DFT (LDA) predicts that In2AlNAs2 [I-4m2, No. 119] (remark: doubtful: it includes the strain energy of another functional's geometry) has an enthalpy of formation of -0.17 eV atom⁻¹. AM05 predicts that W2B2C [Imm2] (remark: doubtful: it includes the strain energy of another functional's geometry) has an enthalpy of formation of 0.21 eV atom⁻¹. r2SCAN+D3(BJ)-ATM+SOC predicts that BaIr2As2 [I4/mmm, No. 139] (remark: doubtful: it includes the strain energy of another functional's geometry) has an enthalpy of formation of -0.74 eV atom⁻¹. r2SCAN-L predicts that HfSe4 [P4/mcc] has an enthalpy of formation of -0.82 eV atom⁻¹. WC predicts that InGaSb2 [I-42d] (remark: doubtful: it includes the strain energy of another functional's geometry) has an enthalpy of formation of -0.10 eV atom⁻¹. BEEF-vdW predicts that Hf3Rh2CuGaAl2 [Amm2, No. 38] (remark: doubtful: it includes the strain energy of another functional's geometry) has an enthalpy of formation of -0.68 eV atom⁻¹. DFT (PBEsol) predicts that ZrTaW4 [P63mc, No. 186] has an enthalpy of formation of -0.01 eV atom⁻¹. DFT (r2SCAN) gives Cd2AgInS4 [Cm] an enthalpy of formation of -0.66 eV atom⁻¹. PET-OMat-S (machine-learned potential) gives Zr5Ti3Cd4Au4 [Pm, No. 6] an enthalpy of formation of -0.27 eV atom⁻¹. BEEF-vdW predicts that NdIrSi3 [I4mm, No. 107] (remark: doubtful: it includes the strain energy of another functional's geometry) has an enthalpy of formation of -0.77 eV atom⁻¹. r2SCAN+D4 gives B8 AlP (remark: doubtful: it includes the strain energy of another functional's geometry) an enthalpy of formation of -0.45 eV atom⁻¹. In experiments on AlP (sphalerite, F-43m), the formation enthalpy is -166.6 kJ/mol. MACE-MPA-0 (machine-learned potential) predicts that TaSe2 [C2/m, No. 12] (remark: doubtful: it includes the strain energy of another functional's geometry) has an enthalpy of formation of -0.80 eV atom⁻¹. hybrid DFT (HSE06) gives Mg2ZrRh [I4/mmm, No. 139] (remark: doubtful: it includes the strain energy of another functional's geometry) an enthalpy of formation of -0.45 eV atom⁻¹. rev-vdW-DF2 gives Pt3NiS8 [R-3m, No. 166] an enthalpy of formation of -0.43 eV atom⁻¹. RPA@r2SCAN gives A15 Mo3Ge [Pm-3n] an enthalpy of formation of -0.17 eV atom⁻¹. When it is measured, the formation enthalpy is -21 kJ/mol. BLYP gives LaInOSe2 [P4/nmm, No. 129] (remark: doubtful: it includes the strain energy of another functional's geometry) an enthalpy of formation of -1.86 eV atom⁻¹.